First-principles data

HSE gives an O vacancy with added H near the interface of SiO2 on 4H-SiC(11-20) (0.6 Å into the a-SiO2 from interface 1) (remark: one site in one model; the passivant doesn't stay bonded at the defect) a net spin moment (charge state +2) of 1 μB, a length of the H atom's shortest bond, to O (charge state +2) of 1 Å, an intrinsic atomic orbital (IAO) charge of the H atom (charge state +2) of 0.42 e and a largest Hirshfeld spin of one atom, on Si (charge state +2) of 0.23 μB. HSE predicts that a silicon dangling bond back-bonded to three silicon atoms near the interface of SiO2 with Si(001) (0.8 angstroms inside the silicon from interface 2) (remark: one site in one model) has a net spin moment (charge state +1) of 0.00 μB, a length of the Si atom's shortest bond, to Si (charge state +1) of 2.296 Å and an intrinsic atomic orbital (IAO) charge of the Si atom (charge state +1) of 0.22 e. HSE gives W_Ga with added H near the a-Al2O3/a-InGaZnO4 interface (0.5 Å into the a-InGaZnO4 from interface 1) (remark: one site in one model; the passivant doesn't stay bonded at the defect) a net spin moment (charge state +3) of 1 μB and a largest Hirshfeld spin of one atom, on W (charge state +3) of 0.77 μB. HSE gives oxygen-vacancy–chlorine complex near the interface of an amorphous SiO2 film on amorphous InGaZnO4 (0.3 Å into the a-SiO2 from interface 1) (remark: one site in one model) a net spin moment (charge state +1) of 0.00 μB, a length of the Cl atom's shortest bond, to Si (charge state +1) of 2.115 Å and an intrinsic atomic orbital (IAO) charge of the Cl atom (charge state +1) of -0.24 e. HSE gives Re-doped 2H-WSe2 monolayer (free-standing) with Re replacing W and a neighbouring adsorbed H atom (remark: the same atoms are lower as another defect; such sites, shapes and spins missed their lab check) a net spin moment (charge 0) of 0.0 μB, a distance from the Re atom to its nearest neighbour, Se (charge 0) of 2.46 Å, a Bader charge of the Re atom (charge 0) of 0.57 e, a distance from the H atom to its nearest neighbour, Se (charge 0) of 1.54 Å, a height of the H atom above the sheet's outer atomic plane (charge 0) of 1.17 Å and a Bader charge of the H atom (charge 0) of -0.15 e. HSE gives oxygen-vacancy–nitrogen complex near the interface of an amorphous HfO2 film on amorphous InGaZn4O7 (0.2 Å into the a-HfO2 from interface 1) (remark: one site in one model) a net spin moment (charge state +1) of 0.00 μB, a length of the N atom's shortest bond, to O (charge state +1) of 1.482 Å and an intrinsic atomic orbital (IAO) charge of the N atom (charge state +1) of -0.78 e. HSE gives Mo_S in freestanding 1L MoS2 (2H phase, biaxial strain ε = +2%) (remark: such sites, shapes and spins missed their lab check) a net spin moment (charge +1) of 1 μB, a net spin moment (charge 0) of 2 μB and a net spin moment (charge -1) of 3 μB.